First-principles data

crystal & symmetry & theory & G-modulus [GPa] & modulus of elasticity in tension [GPa] & Poisson's coefficient ν & ρ [g cm⁻³] & bulk modulus of elasticity [GPa] & elastic anisotropy (universal index) \\
\hline
Mg$_2$Ga$_2$Se$_3$S$_2$ & No. 164 & r2SCAN+rVV10 & 24.3 & 61.0 & 0.26 & 4.10 & 38.8 & 1.2 \\
Hf3Fe2Zn3 & P-62m & r²SCAN & 58.3 & 150 & 0.29 & 10.6 & 118 & 0.59 \\
Mg$_3$PdZn$_2$ & No. 123 & r²SCAN & 34.7 & 89.4 & 0.29 & 5.13 & 69.7 & 3.2 \\
Mg$_4$RhPtGe$_2$ & No. 187 & r²SCAN & 59.6 & 149 & 0.25 & 6.44 & 94.1 & 0.29 \\